Computed values

We ran GGA-PBEsol on the (100) PtRu$_6$ surface (C2/m) (8.8 Å thick film) and found that its mean distance to the nearest neighbour is 2.573 Å, its distance between the film's outermost nuclei is 8.035 Å and its shortest distance between two atoms is 2.531 Å.
When the (001) Rb$_2$Te$_5$ surface (C2/m) (5.1 Å thick film) is calculated with LDA, the electron affinity is 2.94 eV.